DFT results

| Compound | System | Theory | Remark | Result |
|---|---|---|---|---|
| OH/H-terminated AlN(10-10) (one OH on each top-layer Al, one H on each top-layer N) | Cl atom (no bond to the surface; accepting an H bond from N, accepting 2 H bonds from O) of reacted SiCl4 (split into Cl3Si (on O) and Cl (with no bond to the surface)), surface coverage 1.08 nm⁻² | r2SCAN+rVV10 | the surface is metastable, as it has a lower form; other products may be lower | H···acceptor distance of the hydrogen bond accepted from N 2.16 angstrom; closest H···acceptor contact distance in hydrogen bonds received from O–H groups 1.89 angstrom; Δz above the uppermost heavy atom of the adsorbate-free surface 1.2 angstrom |
| NH-terminated TiN(111) (1 ML of NH on the sites of the next N layer) | Cl atom (in Cl3Ti; bonded to Ti; accepting an H bond from N; Cl-Ti 2.43 Å) of the adsorbed product of the step N-H* + TiCl4 → N-TiCl3* + HCl, surface coverage 1.08 nm⁻² | r2SCAN+rVV10 | an idealized termination; the product may have lower forms | H···acceptor distance of the hydrogen bond accepted from N 2.24 angstrom; Δz above the uppermost heavy atom of the adsorbate-free surface 2.7 angstrom |
| SiO2 (amorphous, 4.1 surface OH per nm²) | Cl atom (in Cl3Ta; bonded to Ta; accepting an H bond from O; Cl-Ta 2.37 Å) of the adsorbed product of the step O-H* + O-TaCl4* → (O)2TaCl3* + HCl (earlier: TaCl5 binds at O-H and loses Cl as HCl), surface coverage 0.69 nm⁻² | r2SCAN+rVV10 | one small patch, and a learned potential made the glass; the surface is metastable, as it has a lower form; the product may have lower forms | H···acceptor distance of the hydrogen bond accepted from O 2.59 angstrom; Δz above the uppermost heavy atom of the adsorbate-free surface 2.1 angstrom |
| hydroxylated α-Al2O3(0001) slab carrying 15.3 bridging OH groups per square nanometer of surface | Br atom (in Br3Hf; bonded to Hf; accepting an H bond from O; Br-Hf 2.56 Å; one of 2 alike) of the adsorbed product of the step O-H* + HfBr4 → O-HfBr3* + HBr, surface coverage 0.73 nm⁻² | r2SCAN+rVV10 | the product may have lower forms | H···acceptor distance of the hydrogen bond accepted from O 2.45 angstrom; Δz above the uppermost heavy atom of the adsorbate-free surface 2.9 angstrom |